DFT results

ZnIn2Se4 (P-42m), +2% biaxial strain in the (001) plane | optB88-vdW+U | total energy per atom referenced to zero strain: 2.874 meV atom⁻¹ | direction-averaged in-plane stress σ_ip (positive for tension): 0.867 GPa
Ni3Sn-type LaAl3 (P63/mmc) | PET-MAD-S 1.6 (machine-learned potential) | atomic volume: 22.5 Å³ per atom
monoclinic ordered Ta0.5Nb0.5 (P21/m) | HSE06 (remark: without LO-TO splitting) | ω_max(Γ): 192 1/cm
2H-CrS2, +3.6% shear strain between [11-20] and [0001] | LDA | total energy per atom referenced to zero strain: 0.382 meV atom⁻¹ | shear stress τ: 0.196 GPa